Calculated properties

At the HSE level, the N-Zr pair (N_{O}–Zr_{Al}) in α-Al2O3 (spin-1/2 center with charge -1 and roughly C1 symmetry) shows a net spin on all the Al atoms of 0.04 electrons, a net spin on all the N atoms of 0.00 electrons, a net spin on all the O atoms of 0.27 electrons and a net spin on all the Zr atoms of 0.69 electrons.